First-principles data

NdN [Fm-3m] was studied in DFT-HSE06 (remark: 4f levels left out), where its calculated direct band gap equals 0.66 eV. Within DFT-HSE06, Mg3ZnO4 [#65] is found to have a calculated direct band gap of 5.34 eV. Within DFT-HSE06, Li2BrO2(ClO2) [Cm] is found to have a calculated direct band gap of 4.22 eV. Within r2SCAN+rVV10, RbAlCl4 [I41/a] is found to have a calculated direct band gap of 6.07 eV.